At the PET-MAD-S 1.6 (machine-learned potential) level, ordered In₀.₈Ga₀.₂As (I-4) shows a ΔH_f of -0.39 eV atom⁻¹.
According to DFT-PBEsol, Ag₂AlZn₂ (I4/mmm) has a lowest q = 0 optical phonon frequency ν_opt (minus sign if imaginary) of 60.69 1/cm, a phonon-limited in-plane resistivity ρ_ab at 300 K of 5.043 uOhm cm, a phonon-limited resistivity along the c axis at 300 K of 6.370 uOhm cm, a dimensionless electron–phonon coupling λ_el-ph of 0.385 and a conduction-electron mean free path at 300 K of 16.74 nm.
At the DFT (LDA) level, HfTiBS (R3m) shows an atomic volume of 13.8 Å3/atom.
According to HSE06+BSE, w-BN (P63mc) (+1% biaxial strain in the (11-20) plane) has a binding energy E_bind of the lowest momentum-direct exciton of 0.525 eV, an E_X (lowest bright state) of 9.340 eV and a 589 nm refractive index with excitonic contributions included of 2.200. When unstrained BN (hBN, P63/mmc) is measured, the exciton binding energy is 149 meV (single crystal, optical absorption and cathodoluminescence). When unstrained BN (zincblende, F-43m) is measured, the refractive index is 2.1.